First-principles data

| crystal | space group | case | method | result |
|---|---|---|---|---|
| cubic spinel MgMn$_{2}$O$_{4}$ | - | - | PBEsol+DMFT | largest lasting moment of a d shell in the paramagnet 3.891 μB; largest instantaneous moment of a d shell 3.966 μB |
| CrFe$_{3}$Te$_{4}$ | P-43m, cubic | (001) in-plane biaxial strain of -3% | CHGNet 0.3.0 (machine-learned potential) | energy relative to the unstrained cell 8.460 meV/atom; mean in-plane stress, positive in tension -2.072 GPa |